Simulation summary

## hexagonal La2O3(0001) hydroxylated to 10.0 OH/nm², reaction O-H* + O-Hf(NMe2)3* → (O)2Hf(NMe2)2* + HNMe2 (later ligand exchange; following O-H* + Hf(NMe2)4 → O-Hf(NMe2)3* + HNMe2; the grafted Hf is bonded to one O and two OH of the surface), surface cell area 1.20 nm²
r²SCAN+rVV10 results
TS distance between the H and N atoms that become bonded: 1.40 Å
R(O-H) in the transition-state geometry, bond broken: 1.15 Å
R(Hf-N) in the transition-state geometry, bond broken: 2.39 Å
lower limit of the transition-state imaginary frequency: 676 cm^-1

## low-density amorphous InGaZnO4 (5.24 g/cm³), O atom (neighbours Ga at 1.92 Å (which has 4 O), Ga at 1.94 Å (4 O), Zn at 2.00 Å (3 O), Zn at 2.34 Å (4 O); 2.68 Å from the defect) at an O vacancy (charge 0; the missing O was bonded to 2 In and 2 Zn; nearest metals In at 1.7 Å, Zn at 1.9 Å, In at 2.1 Å, Zn at 2.1 Å and Ga at 3.4 Å)
HSE06 ΔSCF on r²SCAN geometries results
remark: not checked against measurements; a learned potential made the glass
XPS chemical shift ΔEb of the O 1s level relative to its mean in the defect-free film: 0.46 eV

## Al–Pd pair (neutral atoms, isolated), collision: head-on, energy: CM frame, electronic state: lowest found
scalar-relativistic MP2 results
remark: not checked against measurements
r_min at 1000 eV: 0.521 Å
r_min at 3000 eV: 0.3514 Å

## amorphous multicomponent oxide with In, Ga and Zn cations in a mole ratio of 1:3:6, Zn atom (bonded to 5 O; 3.02 Å from the defect) at an O vacancy holding one H (charge -1; as H on metal; the missing O was bonded to 1 In, 2 Ga and 1 Zn; nearest metals Ga at 1.7 Å, Ga at 1.7 Å, Zn at 1.9 Å, In at 2.6 Å and Ga at 3.2 Å)
HSE06 on r²SCAN geometries results
remark: such values missed their lab check; a learned potential made the glass; metals trap two of the electrons, and in HSE06 such forms are almost never as stable as charge +1
zinc-67 quadrupolar coupling C_Q: 23.8 MHz

## tBuOH adsorbed on bare α-Al2O3(0001), molecular adsorption, coverage 0.73 nm⁻²
HSE06-D3//r²SCAN+rVV10 results
E_ads (negative for stable adsorption): -1.93 eV

## the aqueous cleavage of the Si-N bond of SiH-NH at a corner of the cage Si4(NH)6, whose other corners bear H (a cluster model of silicon nitride) by water, 3 further explicit waters, in pure water, associative path
ωB97M-V/SMD//B3LYP-D4 results
remark: this method missed its lab check; the change with temperature is unreliable; ωB97M-V's Si-N barriers are far below those from measured etch rates
ΔG‡ at 80 °C (maximum rise in G from the reactants or any prior minimum): 88.4 kJ/mol
lg(k/s⁻¹) per bond from Eyring theory in pure H2O at 80 °C: -0.2
ΔG‡ at 160 °C (maximum rise in G from the reactants or any prior minimum): 101.5 kJ/mol
lg(k/s⁻¹) per bond from Eyring theory in pure H2O at 160 °C: 0.7

## the reaction Al(Me-amd)(CH3)2* → Al(CH3)2* + Me-amd* on Rh(111), Me-amd: N,N'-dimethylacetamidinate
optB88-vdW//rev-vdW-DF2 results
remark: this method puts whole depositions too far uphill
reaction energy at infinite separation of the adsorbed species: 0.12 eV

## F_Al defect 4.3 Å beneath the Al/Rh-terminated (110) surface of RhAl
rev-vdW-DF2 results
remark: this method missed its lab check on pure metals
E_f(F_Al) vs. HF(g) − 0.5 H2(g) and solid Al: 4.95 eV

## gas-phase reaction WCl5(PMe3) → WCl5 + PMe3
ωB97M(2)//PBE0-D3(BJ) results
remark: this method missed its lab check; spin-orbit coupling is treated only roughly
bond dissociation enthalpy at 298 K: 151.1 kJ/mol

## He–Hg pair (neutral atoms, isolated), spin-polarized (unrestricted), lowest state found
scalar-relativistic r²SCAN results
⟨S^2⟩ at 0.35 Å separation: 2.00
⟨S^2⟩ at 0.4 Å separation: 2.00
⟨S^2⟩ at 0.45 Å separation: 0.00
⟨S^2⟩ at 0.5 Å separation: 0.00
⟨S^2⟩ at 0.6 Å separation: 0.00
⟨S^2⟩ at 0.7 Å separation: 0.00

## gas-phase ion-pair formation e⁻ + Zn(allyl)2 → Zn(allyl)⁺ + allyl⁻ + e⁻
ωB97M-V//ωB97X-D3(BJ) results
remark: not checked against measurements
reaction threshold energy from thermochemistry at 0 K: 8.87 eV

## Ge-Ge bond cleavage by F⁻ in the germanium cluster model GeF3-GeH3 in water, extra explicit waters: 3, etchant: 1 M, mechanism: associative
LC-ωPBE-D3(BJ)/SMD//B3LYP-D4 results
remark: this method missed its lab check
ΔGRC relative to isolated reactants (T = 25 °C): 41.0 kJ/mol
relative Gibbs energy of intermediate 1 (adduct, 25 °C, separated reactants = 0): -3.5 kJ/mol
G(TS2) − ΣG(isolated reactants) for the Ge–O bond-forming step at 25 °C: 15.1 kJ/mol
relative Gibbs energy of the adduct INT2 (25 °C, separated reactants as zero): 9.3 kJ/mol
Gibbs energy of the third transition state relative to the separated reactants (Ge-Ge breaks and H transfer, 25 °C): 150.6 kJ/mol
ΔG(INT3) vs. separated reactants (bond broken, new group on the center, 25 °C): 142.0 kJ/mol